First-principles data

| Crystal | Case | Theory | Remark | Energy of the parent bulk crystal relative to the bulk monoclinic (P21/c) phase [meV per cation] |
|---|---|---|---|---|
| a free-standing (011) film of 5 cation layers cut from antipolar orthorhombic (Pbca) HfO2 | indexed on a 10.0 × 5.2 × 5.0 Å cell, bare | r2SCAN+rVV10 | not checked against measurements | 24.0 |
| polar o-phase (Pca21) ZrO$_{2}$ (111) film with 2 layers of metal ions and vacuum on both sides | polar axis along c, 1×2 cell, 1 O²⁻ moved from the negative to the positive face per 92 Å² cell, face polarity as cut | r2SCAN on r2SCAN+rVV10 geometries | not checked against measurements | 50.0 |
| polar o-phase (Pca21) Hf$_{0.5}$Zr$_{0.5}$O$_{2}$ (010) film with 6 layers of metal ions and vacuum on both sides | pristine surfaces, 1×2 lateral cell, c-axis polarization, Hf and Zr occupying alternate cation planes | one-shot HSE06 on r2SCAN+rVV10 orbitals and geometries | not checked against measurements | 66.1 |